Task: estimate the PBEsol result for the manganese platinum germanide MnPtGe (P-6m2, no. 187).
Answer: lattice constant a 4.235 Å, lattice constant c 2.830 Å, density 12.19 g/cm³, mean distance to the nearest neighbour 2.572 Å and shortest distance between two atoms 2.445 Å

Task: estimate the PBEsol result for a substitutional Sb impurity at the In site (SbIn) in delafossite AgInO2 (7.69% Sb).
Answer: calculated gap between filled and empty levels 0.000 eV

Q: What does HSEsol give for the (001) surface of AgBS2 (C2/c) (9.2 Å film)?
A: The calculated smallest direct gap is 2.753 eV.

Task: estimate the HSE06 result for neutral Sr on the Bi site (SrBi) in strontium scandium bismuth sulfide Sr2Sc2Bi2S (I4/mmm, no. 139) (35-atom cell, from the pure elements) (remark: doubtful: it includes the strain energy of another functional's geometry).
Answer: defect formation energy 4.8 eV

Task: estimate the HSE06 result for neutral Li on the Si site (LiSi) in Li2BaSiTe4 (I-42m, no. 121) (32-atom cell) (remark: doubtful: the moment doesn't fit the electron count, so bands are partly filled on this k-mesh).
Answer: calculated widest gap near the Fermi level 1.343 eV, calculated gap between filled and empty levels 0.000 eV, net spin moment of the cell 2.75 μB and largest spin moment on one atom 0.310 μB

Q: What does PBEsol give for a substitutional Cd impurity at the Sr site (CdSr) in infinite-layer SrCuO2 (1 in 8)?
A: The density of states within about 0.4 eV of the Fermi level is 0.215 states/eV per atom.

Q: What does r2SCAN give for the (100) surface of Rh8Co (I4/mmm) (8.0 Å film) (remark: not the ground state)?
A: The surface energy is 2.5 J/m².

Q: What does r2SCAN give for the (010) surface of RuSn4 (Ccce) (11.8 Å film)?
A: The surface energy is 0.7 J/m².

Task: estimate the LDA result for the uranium nickel phosphide UNi2P2 (I4/mmm, no. 139).
Answer: density of states within about 0.2 eV of the Fermi level 1.379 states/eV per atom, spin polarisation near the Fermi level 36.43 % and largest spin moment on one atom 1.073 μB

Q: What does HISS give for a neutral O-site vacancy (VO) (site 4 of 4) in Zr2TiGeO8 (P1, no. 1) (36-atom cell)?
A: The calculated widest gap near the Fermi level is 3.663 eV and the calculated gap between filled and empty levels is 1.894 eV.

Task: estimate the LDA result for In substituting for Ni in O1-NiO2 (P-3m1) (1 in 9) (remark: doubtful).
Answer: net spin moment of the cell 0.000 μB and largest spin moment on one atom 0.000 μB

Q: What does PBEsol give for a substitutional Bi impurity at the Ge site (BiGe) (site 1 of 4) in Ge4Si5C3 (P3m1, no. 156) (1 in 12)?
A: The substitution energy is 1.0 eV.

Task: estimate the LDA result for a substitutional Sn dopant (SnNi) in γ-Ni (1 in 27).
Answer: density of states within about 0.4 eV of the Fermi level 1.504 states/eV per atom, spin polarisation near the Fermi level -53.64 % and largest spin moment on one atom 0.637 μB

Q: What does HISS give for the (10-10) surface plane of cobalt platinum oxide CoPt2O6 (P-31m, no. 162) (13.2 Å film)?
A: The ionization potential is 5.5 eV.

Q: What does HSE06 give for the (001) surface of LaCoGe2 (Cmcm) (12.6 Å film)?
A: The density of states within about 0.2 eV of the Fermi level is 0.420 states/eV per atom.

Q: What does EAM (force field) give for Ti6MoCo5 intermetallic (Immm, no. 71)?
A: The shear modulus (Hill average) is 34.25 GPa, the Young's modulus (Hill average) is 94.29 GPa, the Poisson's ratio (Hill average) is 0.377, the longitudinal speed of sound in a polycrystal is 5.215 km/s, the transverse speed of sound in a polycrystal is 2.320 km/s and the elastic Debye temperature is 317.9 K.

Task: estimate the MACE-MPA-0 (machine-learned potential) result for a substitutional O impurity at the C site (OC) (5-fold site) in titanium aluminum hafnium carbide Ti2Al2Hf2C5 (R-3m, no. 166) (1 in 15).
Answer: substitution energy -4.8 eV

Task: estimate the PBEsol result for a neutral Ni-on-Cu antisite (site 1 of 2) in Ni3Cu4 (I4/mmm) (35-atom cell) (remark: doubtful).
Answer: net spin moment of the cell 4.652 μB

Q: What does BEEF-vdW give for the (1 0 0) surface plane of hafnium cobalt silicide HfCoSi (P4/nmm, no. 129) (9.2 Å film) (remark: doubtful: it includes the strain energy of another functional's geometry)?
A: The surface energy is 2.6 J/m².

Task: estimate the r2SCAN result for CoPt2Cu2 intermetallic (R3m, no. 160).
Answer: density of states within about 0.2 eV of the Fermi level 0.574 states/eV per atom, spin polarisation near the Fermi level -40.93 % and largest spin moment on one atom 2.116 μB

Q: What does M05 give for TeSO4 (Cc, no. 9)?
A: The calculated widest gap near the Fermi level is 5.304 eV and the calculated gap between filled and empty levels is 5.304 eV.

Q: What does MS-PBEl give for Ge2Sb4STe7 (Cm)?
A: The calculated gap between filled and empty levels is 0.062 eV.

Task: estimate the OFR2 result for the palladium indium antimonide Pd12In3Sb (P4/mmm, no. 123).
Answer: density of states within about 0.4 eV of the Fermi level 0.647 states/eV per atom

Q: What does optB88-vdW give for the (1 1 0) surface plane of nickel molybdenum oxide NiMoO4 (Cmcm, no. 63) (9.4 Å film) (remark: doubtful)?
A: The ionization potential is 5.2 eV.